Formula	Space group	System	Functional	Remark	Result	lab value
Ba3Sr2Pb2Te4	R-3m	-	optB86b-vdW	-	E_f -1.4 eV per atom	-
Hf2Mn4Zn3C3	Cmcm	-	PBEsol	-	cell volume per atom 11 Å³ per atom	-
In2RuO5	P-1	-	r2SCAN	-	crystallographic density D_x 6.85 g/cm3; decomposition energy ΔE_d (compound minus competing phases) 138 meV atom⁻¹; cohesive energy of the solid 4.63 eV per atom	-
CrRuO5	Imm2	-	r2SCAN+rVV10	-	net magnetic moment μ 0.0 Bohr magnetons per atom	-
(0001) ZnWN2 surface	P63/mmc	-	r2SCAN	-	surface energy 1.5 J/m^2	-
LaPdSb	F-43m	-	r2SCAN	-	maximum longitudinal piezoelectric constant e_33 0.27 C m⁻²; maximum longitudinal piezoelectric strain coefficient 4.7 pC/N; g_33,max 27.5 mV m/N; max. piezoelectric shear coefficient d_shear 8.1 pC/N; d_h 0.0 pC/N; largest squared coupling factor of the longitudinal thickness mode 0.4 %	-
FeB-type titanium monosilicide	Pnma	-	PBEsol	-	cell volume per atom 14 Å³ per atom	-
Cu11O8(AsO4)2	P-1	-	r2SCANh	-	E_f -0.9 eV per atom	-
NiPd2Cu5	I4/mmm	-	r2SCAN	-	shear modulus G 57 GPa; E-modulus 155 GPa	-
ZnAl2B2ON4	C2/m	-	r2SCAN	-	cell volume per atom 9 Å³ per atom	-
K2Ti5Te8	P2/m	-	r2SCAN	the magnetic order is undecided	highest magnetic moment on any atom 1.23 μB; magnetization 0.16 T; absolute value of the spin polarization at E_F 100 %; energetic preference for ferromagnetism over the lowest-lying alternative ordering 0.0 meV per magnetic atom	-
CaVO3	P4mm	-	HSE06	-	cell volume per atom 12 Å³ per atom	-
SnTa4WO14	Cc	no spin	r2SCAN+rVV10	-	calculated direct gap E_g^dir 1.80 eV	-
NbSbO4	P21/c	-	HSE06	-	calculated energy band gap 3.5 eV	NbSbO4 (Pna21): band gap 3.1 eV (powder)
V2SiO6	P42/mnm	-	HSE06	-	E_f -2.6 eV per atom	-
Sr2RhO5	Pna21	-	r2SCAN	-	crystallographic density D_x 5.55 g/cm3; decomposition energy ΔE_d (compound minus competing phases) 3 meV atom⁻¹; cohesive energy of the solid 4.85 eV per atom	-